bare Mo(110), surface Mo atom (bonded to H and 10 Mo; level with the adsorbate-free surface's top heavy atom; one of 2 alike) beside reacted HexSH (split into C6H13S (on Mo) and H (on Mo)), coverage 0.89 per nm² by PBEsol ΔSCF on r2SCAN+rVV10 geometries (remark: its lab check passed, but had no case like this; other products may be lower) → molybdenum 3d5/2 electron binding energy below the Fermi level after calibration against a single experimental peak 227.72 eV, E_B(Mo 3d5/2) − E_B(substrate Mo 3d5/2) -0.18 eV